Calculated properties

compound, system, method, remark, shortest bond from adsorbate O to surface Zr [Å], "shortest hydrogen bond (O-H···O, from the adsorbate's H to the acceptor) [Å]", largest change in O-H bond length on adsorption [Å], largest change in C-O bond length on adsorption [Å]
"EtCOOH adsorbed on hydroxylated monoclinic ZrO2(-111), with 4.5 bridging OH per nm²", "non-dissociative adsorption, θ = 0.75 nm⁻²", r²SCAN+rVV10, "at best metastable, as a reacted form is lower in r2SCAN+rVV10; a bond of the surface opens", 2.22, 1.33, 0.139, -0.074